Calculated properties

Within r2SCAN+rVV10, a single Pd adatom at a close-packed step of Au(100) (remark: this method missed its lab check on barriers) is found to have an E_d on the upper terrace (hop mechanism) of 0.917 eV, a diffusion barrier for hopping along the lower step edge of 0.514 eV, a step-descent barrier by hopping, from the upper step edge of 1.174 eV, an ESB for a descending hop (descent transition state relative to terrace transition state) of 0.211 eV, an activation energy for step descent via the exchange mechanism, starting at the upper edge of 0.483 eV and a step-edge (Ehrlich–Schwoebel) barrier for interlayer exchange, descent saddle minus terrace saddle of -0.479 eV.
Within DFT (PBEsol), a single Hf adatom at a B step (with a triangular microfacet) of Zn(0001) (remark: the same calculation in r2SCAN+rVV10 missed its lab check on barriers; probably depends on the cell's size) is found to have an E_d on the upper terrace (hop mechanism) of 0.914 eV.
an adsorbed Nb monomer at a type-B step (triangular microfacet) on Ir(111) was studied in r2SCAN+rVV10 (remark: this method missed its lab check on barriers; the program warned about an electronic state), where its E_d on the upper terrace (hop mechanism) equals 0.491 eV, its step-descent barrier by hopping, from the upper step edge equals 0.857 eV and its activation energy for step descent via the exchange mechanism, starting at the upper edge equals 0.447 eV.
a Pt monomer at a close-packed step on Ta(110) was studied in r2SCAN+rVV10 (remark: this method missed its lab check on barriers; the program warned about an electronic state; the slab's magnetism may be an artefact), where its E_d on the upper terrace (hop mechanism) equals 0.697 eV, its step-descent barrier by hopping, from the upper step edge equals 1.194 eV, its ESB for a descending hop (descent transition state relative to terrace transition state) equals 0.642 eV, its activation energy for step descent via the exchange mechanism, starting at the upper edge equals 0.897 eV and its step-edge (Ehrlich–Schwoebel) barrier for interlayer exchange, descent saddle minus terrace saddle equals 0.344 eV.
an isolated Sn adatom at the A step of stepped Ru(0001) (square microfacet) was studied in DFT (PBEsol) (remark: the same calculation in r2SCAN+rVV10 missed its lab check on barriers), where its E_d on the upper terrace (hop mechanism) equals 0.138 eV, its diffusion barrier for hopping along the lower step edge equals 0.512 eV, its step-descent barrier by hopping, from the upper step edge equals 0.326 eV, its ESB for a descending hop (descent transition state relative to terrace transition state) equals 0.419 eV, its activation energy for step descent via the exchange mechanism, starting at the upper edge equals 0.823 eV and its step-edge (Ehrlich–Schwoebel) barrier for interlayer exchange, descent saddle minus terrace saddle equals 0.916 eV.
Within DFT (PBEsol), an adsorbed Nb monomer at a type-B step (triangular microfacet) on Ti(0001) (remark: the same calculation in r2SCAN+rVV10 missed its lab check on barriers; the adatom is metastable, as it's lower once it enters or rearranges the surface; the program warned about an electronic state) is found to have an E_d on the upper terrace (hop mechanism) of 0.038 eV, a diffusion barrier for hopping along the lower step edge of 0.435 eV, an ESB for a descending hop (descent transition state relative to terrace transition state) of 1.294 eV and a step-edge (Ehrlich–Schwoebel) barrier for interlayer exchange, descent saddle minus terrace saddle of 0.100 eV.
an adsorbed Ni monomer at a type-B step (triangular microfacet) on Pt(111) was studied in DFT (PBEsol) (remark: the same calculation in r2SCAN+rVV10 missed its lab check on barriers), where its E_d on the upper terrace (hop mechanism) equals 0.250 eV, its diffusion barrier for hopping along the lower step edge equals 0.388 eV, its step-descent barrier by hopping, from the upper step edge equals 0.621 eV, its ESB for a descending hop (descent transition state relative to terrace transition state) equals 0.308 eV, its activation energy for step descent via the exchange mechanism, starting at the upper edge equals 0.698 eV and its step-edge (Ehrlich–Schwoebel) barrier for interlayer exchange, descent saddle minus terrace saddle equals 0.386 eV.
an isolated In adatom at the A step of stepped Ni(111) (square microfacet) was studied in r2SCAN+rVV10 (remark: this method missed its lab check on barriers), where its E_d on the upper terrace (hop mechanism) equals 0.067 eV, its diffusion barrier for hopping along the lower step edge equals 0.198 eV, its step-descent barrier by hopping, from the upper step edge equals 0.258 eV, its ESB for a descending hop (descent transition state relative to terrace transition state) equals 0.305 eV, its activation energy for step descent via the exchange mechanism, starting at the upper edge equals 0.701 eV and its step-edge (Ehrlich–Schwoebel) barrier for interlayer exchange, descent saddle minus terrace saddle equals 0.748 eV.
Within DFT (PBEsol), an adsorbed Au monomer at a type-B step (triangular microfacet) on Al(111) (remark: the same calculation in r2SCAN+rVV10 missed its lab check on barriers) is found to have an E_d on the upper terrace (hop mechanism) of 0.070 eV, a diffusion barrier for hopping along the lower step edge of 0.590 eV, a step-descent barrier by hopping, from the upper step edge of 0.314 eV, an ESB for a descending hop (descent transition state relative to terrace transition state) of 0.213 eV, an activation energy for step descent via the exchange mechanism, starting at the upper edge of 0.041 eV and a step-edge (Ehrlich–Schwoebel) barrier for interlayer exchange, descent saddle minus terrace saddle of -0.060 eV.
an adsorbed Au monomer at a type-B step (triangular microfacet) on Co(0001) was studied in r2SCAN+rVV10 (remark: this method missed its lab check on barriers), where its E_d on the upper terrace (hop mechanism) equals 0.069 eV, its diffusion barrier for hopping along the lower step edge equals 0.340 eV, its step-descent barrier by hopping, from the upper step edge equals 0.274 eV, its ESB for a descending hop (descent transition state relative to terrace transition state) equals 0.188 eV, its activation energy for step descent via the exchange mechanism, starting at the upper edge equals 0.045 eV and its step-edge (Ehrlich–Schwoebel) barrier for interlayer exchange, descent saddle minus terrace saddle equals -0.042 eV.
an isolated Mg adatom at the A step of stepped Cu(111) (square microfacet) was studied in DFT (PBEsol) (remark: the same calculation in r2SCAN+rVV10 missed its lab check on barriers), where its E_d on the upper terrace (hop mechanism) equals 0.026 eV, its diffusion barrier for hopping along the lower step edge equals 0.156 eV, its step-descent barrier by hopping, from the upper step edge equals 0.472 eV, its ESB for a descending hop (descent transition state relative to terrace transition state) equals 0.475 eV, its activation energy for step descent via the exchange mechanism, starting at the upper edge equals 0.570 eV and its step-edge (Ehrlich–Schwoebel) barrier for interlayer exchange, descent saddle minus terrace saddle equals 0.572 eV.
a single Rh adatom at a B step (with a triangular microfacet) of Hf(0001) was studied in RPBE (remark: the same calculation in r2SCAN+rVV10 missed its lab check on barriers), where its E_d on the upper terrace (hop mechanism) equals 0.283 eV, its ESB for a descending hop (descent transition state relative to terrace transition state) equals 1.188 eV and its step-edge (Ehrlich–Schwoebel) barrier for interlayer exchange, descent saddle minus terrace saddle equals 0.325 eV.
an adsorbed In monomer at a type-B step (triangular microfacet) on Rh(111) was studied in RPBE (remark: the same calculation in r2SCAN+rVV10 missed its lab check on barriers), where its E_d on the upper terrace (hop mechanism) equals 0.050 eV, its diffusion barrier for hopping along the lower step edge equals 0.264 eV, its step-descent barrier by hopping, from the upper step edge equals 0.281 eV, its ESB for a descending hop (descent transition state relative to terrace transition state) equals 0.272 eV, its activation energy for step descent via the exchange mechanism, starting at the upper edge equals 0.688 eV and its step-edge (Ehrlich–Schwoebel) barrier for interlayer exchange, descent saddle minus terrace saddle equals 0.679 eV.